We ran DD-PBE0 on HSE06 geometries on the point defect Co_Al in w-aluminium nitride (charge -1, spin 3/2, about C3v symmetry, nucleus: Al with 4 N at 1.89 Å, 4.99 Å from the atom with the most spin) and found that its quadrupole coupling eQVzz/h of ²⁷Al is 0.54 MHz and its net spin on the atom (in its Voronoi cell) is 0.001 electrons.